| compound | symmetry | experiment | functional | result |
|---|---|---|---|---|
| Y2O2Te | I4/mmm | - | HSE | mean atomic volume 19.1 Å3/atom |
| BaYS2 | R-3m, rhombohedral | - | r²SCAN | ΔE_f -2.29 eV/atom |
| K3OBr | Pm-3m, cubic | - | r²SCAN | computed band-gap energy 1.36 eV |
| ZnSe (zinc monoselenide) | P4/nmm, tetragonal | ZnSe (F-43m): formation enthalpy -159.1 kJ/mol, or -0.8245 eV/atom (298 K) | r²SCAN+rVV10 | ΔE_f -0.64 eV/atom |